First-principles data

Calculations on a Tc-for-Si substitution in low quartz (silica) (spin-polarized, total moment 4 μB at charge state -1 and 3 μB at charge state -2) with DFT-r2SCAN (remark: such energies were too low in their lab check) yield a vertical optical transition energy for electron ionization at q = -2 of 1.47 eV and a vertical photoluminescence energy for hole capture at charge -2 of 5.14 eV.

With DFT-r2SCAN, we obtain for Tc on In's site in bixbyite In2O3 in Ia-3 (on the In site with 6 O neighbours at a mean 2.19 Å, net spin 1 μB at charge +3 and 2 μB at charge +2) (remark: the host also self-traps holes; such energies were too low in their lab check) a vertical optical ionization energy, hole to the valence band, initial charge state +3 of 1.15 eV.

Calculations on a Si-for-Hf substitution in ordered Hf₀.₅Zr₀.₅O₂ in Pc (total magnetic moment 0 μB for q = 0 and 1 μB for q = -1, metastable configuration at q = -1) with DFT-HSE06 (remark: it has rearranged away from the named sites; such energies were too low in their lab check) yield a vertical optical transition energy for electron ionization at q = -1 of 1.43 eV.

Calculations on Ga on Al's site next to a vacancy of N in wurtzite AlN in P63mc (net spin 0 μB at charge -1 and 1 μB at charge -2, in a metastable form at charge -1) with DFT-HSE06 (remark: a lower electronic state was found; such energies were too low in their lab check) yield a vertical optical transition energy for electron ionization at q = -2 of 1.24 eV and a vertical photoluminescence energy for hole capture at charge -2 of 4.35 eV.

Calculations on a H–Y defect pair (Hᵢ–Y(Hf)) in monoclinic hafnium oxide (total magnetic moment 1 μB for q = -1 and 0 μB for q = -2, metastable configuration at q = -2) with DFT-HSE06 (remark: one charge is never the lowest (negative U); the pair isn't bound at some charges; one charge would lose its carrier to a band; such energies were too low in their lab check) yield a vertical optical transition energy for electron ionization at q = -2 of 0.75 eV.

Calculations on a Pt substitutional in diamond (carbon) (spin-polarized, total moment 3 μB at charge state -1 and 2 μB at charge state -2) with DFT-HSE06 (remark: such energies were too low in their lab check) yield a vertical optical transition energy for electron ionization at q = -2 of 0.25 eV and a vertical photoluminescence energy for hole capture at charge -2 of 5.04 eV.

With DFT-r2SCAN, we obtain for Ge on La's site in hexagonal La2O3 in P-3m1 (net spin 0 μB at charge -1 and 1 μB at charge -2) (remark: one charge is never the lowest (negative U); such energies were too low in their lab check) a vertical optical transition energy for electron ionization at q = -2 of 2.03 eV.

Calculations on interstitial P in zinc-blende InP in F-43m (net spin 0 μB at charge +1 and 1 μB at charge 0) with DFT-HSE06 (remark: such energies were too low in their lab check) yield a vertical optical transition energy for electron ionization at q = 0 of 1.17 eV and a vertical photoluminescence energy for hole capture at charge 0 of 0.18 eV.

Calculations on an O–Hf defect pair (Oᵢ–Hf(In)) in monoclinic IGZO (InGaZnO₄) in P2/m (cations ordered, In site, first shell of 6 O with mean distance 2.19 Å, m_tot = 1 μB at q = 0 and 0 μB at q = -1) with DFT-HSE06 (remark: one charge is never the lowest (negative U); such energies were too low in their lab check) yield a vertical optical transition energy for electron ionization at q = -1 of 2.07 eV and a vertical photoluminescence energy for hole capture at charge -1 of 0.95 eV.

With DFT-r2SCAN, we obtain for B on Si's site next to a vacancy of N in beta-Si3N4 in P63/m (on the N site with 3 Si neighbours at a mean 1.73 Å, net spin 1 μB at charge -1 and 0 μB at charge -2) (remark: one charge is never the lowest (negative U); the pair isn't bound at some charges; such energies were too low in their lab check) a vertical optical transition energy for electron ionization at q = -2 of 2.92 eV and a vertical photoluminescence energy for hole capture at charge -2 of 2.07 eV.

With DFT-r2SCAN, we obtain for interstitial Al in alpha-Al2O3 in R-3c (net spin 0 μB at charge -1 and 1 μB at charge -2, in a metastable form at charge -1) (remark: a lower electronic state was found; such energies were too low in their lab check) a vertical optical transition energy for electron ionization at q = -2 of 2.19 eV and a vertical photoluminescence energy for hole capture at charge -2 of 4.96 eV.

Calculations on a vacancy–S defect pair (V(Ga)–S(O)) in beta-gallium oxide (4 O around the Ga site (mean 1.84 Å) and 3 Ga around the O site (mean 1.87 Å), M = 1 μ_B for charge +2, 0 μ_B for charge +1, charge +1 in its metastable form) with DFT-r2SCAN (remark: it has rearranged away from the named sites; one charge is never the lowest (negative U); the same atoms are lower as another defect; such energies were too low in their lab check) yield a vertical optical transition energy for electron ionization at q = +1 of 2.35 eV.